Computed values

Sn2NaI3Br2 [Cmcm, no. 63]; a fit to the RPA's screening (on r2SCAN's bands); inverse screening length μ 1.03 Å⁻¹
AlMn3Ti3Si2 [P-62m, no. 189]; r²SCAN; density ρ 4.93 g/cm^3; energy relative to competing phases 29 meV/atom; cohesive energy per atom 4.61 eV/atom; electronic density of states at the Fermi level N(EF) 0.33 per eV per atom